A neutral rubidium vacancy defect in rubidium potassium tantalum oxide Rb₂KTaO₈ [I4̄2m] (24 atoms/cell) was studied in AM05, where its net magnetic moment of the simulation cell (spin only) equals 0.999 Bohr magnetons and its maximum site-projected spin moment equals 0.098 Bohr magnetons.